First-principles data

Formula; Symmetry; Functional; Average volume per atom [Å³/atom]
cubic Ag₃LiCl₄; Pm3̄m, no. 221; MACE-MPA-0+D3(BJ) (machine-learned potential); 20.4